Calculated properties

TaNb2Ir (P42/mmc), (101) facet, 2 Nb termination above TaNb and, on the other side, TaNb termination above 2 Ir; r²SCAN; averaged surface energy E_surf 3.09 J m⁻²; average of the principal surface stresses (mean of both faces, tension positive) 2.5 N/m
indium phosphide, O on the P site (O_P); HSE; transition level ε(+/0) measured from the VBM 1.14 eV; transition level ε(+/0) measured down from the CBM 0.21 eV
germanium, F interstitial (F_i); HSE; transition level ε(+/−) measured from the VBM 0.12 eV; transition level ε(+/−) measured down from the CBM 0.63 eV
RbTbSe2 (R-3m), (0001) facet, half a plane of Rb termination above Se, from the bulk band edges; r2SCAN+rVV10 (remark: The ionisation energy lies outside the usual range, so it may be wrong; 4f levels left out); ionization energy 1.8 eV